First-principles data

Crystal	Space group	System	Theory	Ionisation energy [eV]
CuAu-type In0.5Ga0.5P	-	(100) surface plane, InP-terminated, with GaP beneath, from the bulk band edges	HSE06	5.41
CuMg2(PO4)2	P-1	(001) surface plane, O-terminated, with O and Mg beneath, from the bulk band edges	r2SCAN	7.31
TeSe2	C2/m	(001) surface plane, terminated by half a layer of Te, with Se beneath, from the bulk band edges	HSE06	4.84
CaPb2UO6	P21/c	(010) surface, ending in O over O, from the bulk band edges	HSE06	6.38
ordered Mg0.125Zn0.875O	Cm	(001) surface plane, Zn2O2-terminated, with Zn2O2 and Zn2O2 beneath, from the bulk band edges	HSE06	7.14
Hf3ZrO8	I-42m	(112) surface, ending in 2 O over 2 O and Hf3Zr, from the bulk band edges	HSE06	8.23
hexagonal La2O3	-	(10-10) surface plane, terminated by half a layer of O, with LaO beneath, from the bulk band edges	r2SCAN	4.93
IrSbP	P21/c	(001) surface, ending in Sb over P, from the bulk band edges	r2SCAN	5.08
CaPbO3	Pnma	(010) surface, ending in CaO over O, from the bulk band edges	r2SCAN	5.33
Rb2BeF4	Pnma	(001) surface plane, Rb-terminated, with 2 F beneath, from the bulk band edges	r2SCAN	7.15
Ca3La2Si4	P21/c	(11-1) surface plane, terminated by half a layer of Ca, with La beneath, from the bulk band edges	r2SCAN	2.24
alpha-MnMoO4	-	(010) surface plane, terminated by 2 O (out of 6 O), with Mn, half a layer of Mo, 4 O (out of 6 O) and Mn2Mo2O4 beneath, from the bulk band edges	r2SCAN+U	5.89